crystal & space group & case & functional & remark & result \\
\hline
PdCu4 & #84 & r2SCAN structure & HSE06 & - & product of bulk resistivity and electron mean free path for current along a, with constant mean free path 11.1 ×10⁻¹⁶ Ω m²; (ρ₀λ)_c, constant mean free path 8.81 ×10⁻¹⁶ Ω m²; resistivity times electron mean free path (same λ for all states, from the directional mean of the conductivity) 10.2 ×10⁻¹⁶ Ω m² \\
YAl2Si2 & #164 & r2SCAN structure & HSE06 & - & product of bulk resistivity and electron mean free path for current along a, with constant mean free path 12.5 ×10⁻¹⁶ Ω m²; (ρ₀λ)_c, constant mean free path 106 ×10⁻¹⁶ Ω m²; resistivity times electron mean free path (same λ for all states, from the directional mean of the conductivity) 17.7 ×10⁻¹⁶ Ω m² \\
ScCd7 & Cmcm & r2SCAN structure, axes a < c < b & HSE06 & - & product of bulk resistivity and electron mean free path for current along a, with constant mean free path 18.6 ×10⁻¹⁶ Ω m²; ρ₀λ product along b (constant mean free path approximation) 16.7 ×10⁻¹⁶ Ω m²; (ρ₀λ)_c, constant mean free path 16.9 ×10⁻¹⁶ Ω m²; resistivity times electron mean free path (same λ for all states, from the directional mean of the conductivity) 17.4 ×10⁻¹⁶ Ω m² \\
InBi & #129 & r2SCAN structure & r2SCAN+SOC & without dispersion, so weakly bound layers or chains may lie too far apart & product of bulk resistivity and electron mean free path for current along a, with constant mean free path 91.6 ×10⁻¹⁶ Ω m²; (ρ₀λ)_c, constant mean free path 165 ×10⁻¹⁶ Ω m²; resistivity times electron mean free path (same λ for all states, from the directional mean of the conductivity) 108 ×10⁻¹⁶ Ω m² \\